## AgCdTeI (R3m)
r2SCAN+rVV10 results
hole effective mass in the heaviest direction: 1.06 m_0
VB1–VB2 splitting at the VBM: 0.00 eV
smallest vertical gap to the next band up among states near the conduction band edge: 1.24 eV
minimum VB1–VB2 splitting over states near the VBM: 0.00 eV
magnitude of the exchange splitting of the conduction band edge: 0.00 eV
depth of the highest opposite-spin valence state below the valence band maximum: 0.00 eV

## Tl2BaMo2O8 (R-3m)
r2SCAN results
hole effective mass in the heaviest direction: 1.91 m_0
VB1–VB2 splitting at the VBM: 0.83 eV
smallest vertical gap to the next band up among states near the conduction band edge: 0.00 eV
minimum VB1–VB2 splitting over states near the VBM: 0.62 eV

## TcAlSi (P4/nmm)
r2SCAN+rVV10 results
remark: or more
hole effective mass in the heaviest direction: 50 m_0

## GaSiS (R-3m)
a calculation of effective masses (r2SCAN on HSE06's structure, without spin-orbit coupling) results
remark: or more
hole effective mass in the heaviest direction: 50 m_0

## KBaSb (P63/mmc)
r2SCAN+rVV10 results
hole effective mass in the heaviest direction: 0.44 m_0
VB1–VB2 splitting at the VBM: 1.36 eV
smallest vertical gap to the next band up among states near the conduction band edge: 0.33 eV
minimum VB1–VB2 splitting over states near the VBM: 1.22 eV
magnitude of the exchange splitting of the conduction band edge: 0.00 eV
depth of the highest opposite-spin valence state below the valence band maximum: 0.00 eV

## Pb2MgTeO6 (Fm-3m)
r2SCAN results
hole effective mass in the heaviest direction: 1.09 m_0
VB1–VB2 splitting at the VBM: 0.05 eV
smallest vertical gap to the next band up among states near the conduction band edge: 3.59 eV
minimum VB1–VB2 splitting over states near the VBM: 0.00 eV
magnitude of the exchange splitting of the conduction band edge: 0.00 eV
depth of the highest opposite-spin valence state below the valence band maximum: 0.00 eV

## SrYCuSe3 (Cmcm)
r2SCAN results
hole effective mass in the heaviest direction: 1.89 m_0
VB1–VB2 splitting at the VBM: 0.03 eV
smallest vertical gap to the next band up among states near the conduction band edge: 0.37 eV
minimum VB1–VB2 splitting over states near the VBM: 0.00 eV
magnitude of the exchange splitting of the conduction band edge: 0.00 eV
depth of the highest opposite-spin valence state below the valence band maximum: 0.00 eV

## CaCdO2 (R-3m)
r2SCAN results
hole effective mass in the heaviest direction: 1.679 m_0
VB1–VB2 splitting at the VBM: 0.00 eV

## Be2SiS4 (I-4)
r2SCAN results
hole effective mass in the heaviest direction: 2.10 m_0
VB1–VB2 splitting at the VBM: 0.78 eV
smallest vertical gap to the next band up among states near the conduction band edge: 0.95 eV
minimum VB1–VB2 splitting over states near the VBM: 0.00 eV

## Li5SbO5 (C2/m)
r2SCAN results
hole effective mass in the heaviest direction: 4.38 m_0
VB1–VB2 splitting at the VBM: 0.85 eV
smallest vertical gap to the next band up among states near the conduction band edge: 2.07 eV
minimum VB1–VB2 splitting over states near the VBM: 0.01 eV
magnitude of the exchange splitting of the conduction band edge: 0.00 eV
depth of the highest opposite-spin valence state below the valence band maximum: 0.00 eV

## chalcopyrite zinc silicon arsenide (I-42d)
r2SCAN+rVV10 results
hole effective mass in the heaviest direction: 0.39 m_0
VB1–VB2 splitting at the VBM: 0.13 eV
smallest vertical gap to the next band up among states near the conduction band edge: 0.16 eV
minimum VB1–VB2 splitting over states near the VBM: 0.06 eV
Nv*K* (electrons): 2.1

## PtSeS (F-43m)
r2SCAN+rVV10 results
hole effective mass in the heaviest direction: 2.542 m_0
VB1–VB2 splitting at the VBM: 0.24 eV
limited electron density-of-states effective mass: 0.74 m_0

## scandium oxyiodide (P4/nmm)
r2SCAN results
hole effective mass in the heaviest direction: 6.89 m_0
VB1–VB2 splitting at the VBM: 0.16 eV
smallest vertical gap to the next band up among states near the conduction band edge: 0.00 eV
minimum VB1–VB2 splitting over states near the VBM: 0.00 eV
avg. in-plane mh* from r2SCAN: 0.40 m_0

## BeSnN2 (Pna21)
r2SCAN results
hole effective mass in the heaviest direction: 2.05 m_0
VB1–VB2 splitting at the VBM: 0.12 eV
smallest vertical gap to the next band up among states near the conduction band edge: 1.86 eV
minimum VB1–VB2 splitting over states near the VBM: 0.04 eV

## Ca3Sb5AsO18 (P321)
r2SCAN results
hole effective mass in the heaviest direction: 49.9 m_0
VB1–VB2 splitting at the VBM: 0.11 eV
smallest vertical gap to the next band up among states near the conduction band edge: 2.14 eV
minimum VB1–VB2 splitting over states near the VBM: 0.00 eV
magnitude of the exchange splitting of the conduction band edge: 0.00 eV
depth of the highest opposite-spin valence state below the valence band maximum: 0.00 eV

## LiSbS2 (Fdd2)
r2SCAN+rVV10 results
hole effective mass in the heaviest direction: 0.43 m_0
VB1–VB2 splitting at the VBM: 0.78 eV
smallest vertical gap to the next band up among states near the conduction band edge: 0.00 eV
minimum VB1–VB2 splitting over states near the VBM: 0.43 eV
max(⟨me*⟩, ⟨mh*⟩): 0.34 m_0

## CaY2Te2Br4 (C2/m)
r2SCAN+rVV10 results
hole effective mass in the heaviest direction: 19.59 m_0
VB1–VB2 splitting at the VBM: 0.49 eV
smallest vertical gap to the next band up among states near the conduction band edge: 0.25 eV
minimum VB1–VB2 splitting over states near the VBM: 0.25 eV
lightest in-plane hole effective mass: 0.28 m_0
ratio of largest to smallest in-plane hole effective mass: 8.9

## CsMnAs (P4/nmm)
r2SCAN+rVV10 results
remark: or more
hole effective mass in the heaviest direction: 50 m_0

## lanthanum iron arsenide oxide (P4/nmm)
r2SCAN results
hole effective mass in the heaviest direction: 44.97 m_0
VB1–VB2 splitting at the VBM: 0.77 eV
smallest vertical gap to the next band up among states near the conduction band edge: 0.13 eV
minimum VB1–VB2 splitting over states near the VBM: 0.63 eV

## MgZnAs4 (F222)
r2SCAN+rVV10 results
hole effective mass in the heaviest direction: 0.96 m_0
VB1–VB2 splitting at the VBM: 0.60 eV
smallest vertical gap to the next band up among states near the conduction band edge: 0.25 eV
minimum VB1–VB2 splitting over states near the VBM: 0.48 eV
max(⟨me*⟩, ⟨mh*⟩): 0.34 m_0

## NaAuF2 (R-3m)
r2SCAN results
hole effective mass in the heaviest direction: 25.87 m_0
density of states effective mass of holes mdh: 6.22 m_0
VB1–VB2 splitting at the VBM: 1.30 eV
minimum VB1–VB2 splitting over states near the VBM: 1.21 eV

## La2GeI2 (P-3m1)
r2SCAN+rVV10 results
hole effective mass in the heaviest direction: 20.18 m_0
VB1–VB2 splitting at the VBM: 0.00 eV
smallest vertical gap to the next band up among states near the conduction band edge: 1.63 eV
minimum VB1–VB2 splitting over states near the VBM: 0.00 eV
magnitude of the exchange splitting of the conduction band edge: 0.00 eV
depth of the highest opposite-spin valence state below the valence band maximum: 0.00 eV

## KNb5O13 (Pbcm)
r2SCAN results
remark: or more
hole effective mass in the heaviest direction: 50 m_0

## paraelectric antimony sulfide iodide (Pnma)
r2SCAN results
hole effective mass in the heaviest direction: 1.35 m_0
VB1–VB2 splitting at the VBM: 0.00 eV
smallest vertical gap to the next band up among states near the conduction band edge: 0.00 eV
minimum VB1–VB2 splitting over states near the VBM: 0.00 eV
maximum electron or hole effective mass over all directions (r2SCAN): 1.83 m_0

## Rb4CdSbCl3 (Pmn21)
a calculation of effective masses (r2SCAN on HSE06's structure, without spin-orbit coupling) results
remark: or more
hole effective mass in the heaviest direction: 50 m_0

## beta-bismuth monoiodide
r2SCAN+rVV10 results
hole effective mass in the heaviest direction: 10.48 m_0
VB1–VB2 splitting at the VBM: 0.50 eV
smallest vertical gap to the next band up among states near the conduction band edge: 0.33 eV
minimum VB1–VB2 splitting over states near the VBM: 0.31 eV
max(⟨me*⟩, ⟨mh*⟩): 0.78 m_0

## rhombohedral antimony triiodide (R-3)
r2SCAN+D3 results
hole effective mass in the heaviest direction: 3.038 m_0
VB1–VB2 splitting at the VBM: 0.51 eV
⟨m*⟩(heavier carrier)/⟨m*⟩(lighter carrier): 2.17
max(⟨me*⟩, ⟨mh*⟩): 2.38 m_0

## magnesium germanium arsenide (I-42d)
r2SCAN+rVV10 results
hole effective mass in the heaviest direction: 0.51 m_0
VB1–VB2 splitting at the VBM: 0.23 eV
smallest vertical gap to the next band up among states near the conduction band edge: 0.23 eV
minimum VB1–VB2 splitting over states near the VBM: 0.17 eV
max(⟨me*⟩, ⟨mh*⟩): 0.36 m_0

## In5Se5Br3 (P3m1)
r2SCAN+rVV10 results
hole effective mass in the heaviest direction: 4.58 m_0
VB1–VB2 splitting at the VBM: 0.22 eV
smallest vertical gap to the next band up among states near the conduction band edge: 0.38 eV
minimum VB1–VB2 splitting over states near the VBM: 0.04 eV
mean in-plane effective mass of electrons me*: 0.17 m_0

## TlOBr (R-3m)
r2SCAN+rVV10 results
hole effective mass in the heaviest direction: 26.408 m_0

## PbHgO2 (Pnma)
r2SCAN+rVV10 results
hole effective mass in the heaviest direction: 5.18 m_0
VB1–VB2 splitting at the VBM: 0.15 eV
smallest vertical gap to the next band up among states near the conduction band edge: 0.00 eV
minimum VB1–VB2 splitting over states near the VBM: 0.00 eV
lightest in-plane hole effective mass: 1.30 m_0
ratio of largest to smallest in-plane hole effective mass: 1.1

## lithium zinc thiophosphate (I-4)
r2SCAN results
hole effective mass in the heaviest direction: 1.28 m_0
VB1–VB2 splitting at the VBM: 0.73 eV
smallest vertical gap to the next band up among states near the conduction band edge: 1.11 eV
minimum VB1–VB2 splitting over states near the VBM: 0.53 eV